Calculated properties

| Compound | Case | Functional | Remark | E_seg (vs. middle of the slab, negative = favorable) [eV per Si] |
|---|---|---|---|---|
| vacuum-separated ZrO2 (001) slab containing 6 cation planes and constructed from the antipolar orthorhombic structure (space group Pbca) | 10.1 × 5.3 × 5.1 Å indexing cell, bare, 1 Zr replaced by Si per 53 Å² cell, dopants in the top cation layer | PBEsol on r²SCAN+rVV10 geometries | the same calculation in r2SCAN+rVV10 missed its lab check | -2.333 |